PET-OMat-S+D3(BJ) (machine-learned potential) predicts that B3InN4 (Imm2, orthorhombic) has a wavenumber of the lowest-lying optical phonon at the Brillouin zone centre (negative if imaginary) of -309.6 cm⁻¹.

DFT (PBEsol) gives Al2CS (R3m) (+1% uniaxial strain along [1-100]) a wavenumber of the lowest-lying optical phonon at the Brillouin zone centre (negative if imaginary) of 141.9 cm⁻¹.